Calculated properties

## Nb4N3 [I4/mmm], Ta migration by the vacancy mechanism, on Nb's site, paired with a vacancy of Nb, rich limits set by the pure elements or spontaneous vacancies, ignoring other compounds
PBEsol on r2SCAN geometries results
remark: the same calculation in r2SCAN missed its lab check; diffusion in real samples may be far faster
E<sub>a</sub> for diffusion, equilibrium c<sub>v</sub>, Nb-rich: 5.57 eV
E<sub>a</sub> for diffusion, equilibrium c<sub>v</sub>, N-rich: 3.54 eV

## divanadium nitride [#162], Zn diffusing by the vacancy mechanism, at a V lattice site with a paired V vacancy, rich limits bounded by the pure elements or by spontaneously forming vacancies, no competing compounds included
optB86b-vdW on r2SCAN geometries results
remark: the same calculation in r2SCAN missed its lab check; a structure wasn't relaxed in its final electronic state; diffusion in real samples may be far faster
E<sub>a</sub> for diffusion, equilibrium c<sub>v</sub>, V-rich: 5.32 eV
E<sub>a</sub> for diffusion, equilibrium c<sub>v</sub>, N-rich: 3.67 eV